We ran PBEsol on HSE06 geometries on the F_C–Ge_Si pair in 4H-carborundum (4H polytype, charge 0, spin 1/2, on the hexagonal site of Si and the quasi-cubic site of C, about C1 symmetry, nucleus: Si with 4 C at 1.89 to 1.90 Å, 2.66 Å from the atom with the most spin) and found that its net spin on the atom (in its Voronoi cell) is 0.062 electrons.